Computed values

Co2 In2 Ni1 (space group #160) | DFT (LDA) | net magnetization: 0.54 μ_B/atom